First-principles data

Sc4HfAl2 (R-3m), (10-11) surface, 8.2 Å film
functional: HISS
calculated E_gap: 0.0 eV

AuCu2Sn3 (P-3m1, no. 164), neutral Au self-interstitial (Au_i), 36-atom host supercell
functional: HSE12
N(E) within ~0.4 eV of E_F: 0.238 states/eV per atom

La2Pd4Ga3Si (C222), neutral Pd vacancy (site 3 of 3), 30-atom cell, from the pure elements
functional: r²SCAN+rVV10
formation energy: 2.1 eV

Ti3Nb2Al2C3 (R3m)
functional: AM05
N(E) within ~0.4 eV of E_F: 0.349 states/eV per atom

Ba2InGaO5 (Ima2, no. 46)
functional: B3LYP
calculated E_gap: 3.3 eV

ordered ZrBr1.5Cl1.5 (P-62m, no. 189), neutral Zr vacancy (V_Zr), 24-atom host supercell
functional: r²SCAN+D3(BJ)
calculated largest energy gap near the Fermi level: 1.316 eV
calculated occupied-unoccupied gap: 1.316 eV

Fe2Al3Si (Fd-3m, no. 227)
functional: optB88-vdW
remark: doubtful: it includes the strain energy of another functional's geometry
heat of formation: -0.4 eV/atom

SnSi2Ge3 (C2/m, no. 12)
functional: HSE06
calculated E_gap: 0.5 eV